| Compound | Symmetry | System | Method | Speed of sound (longitudinal, polycrystalline) [km s⁻¹] | Transverse elastic wave velocity in the polycrystal [km s⁻¹] | Debye characteristic temperature from elastic data [K] | expt. |
|---|---|---|---|---|---|---|---|
| Ba3NP | Pm-3m | using the Sr3NP cell parameters | PBEsol | 4.631 | 2.211 | 252.5 | - |
| CsCl-type ScRu | - | - | CHGNet 0.3.0 (machine-learned potential) | 5.279 | 1.739 | 231.2 | - |
| rock-salt LaS | Fm-3m | - | CHGNet 0.3.0 (machine-learned potential) | 4.351 | 1.821 | 208.7 | Debye temperature 276 K (NaCl type, calorimetric, from specific heat at helium temperatures) |
| Hf3TiN4 | Pm-3m | - | SevenNet-l3i5 (machine-learned potential) | 6.099 | 3.255 | 483.2 | - |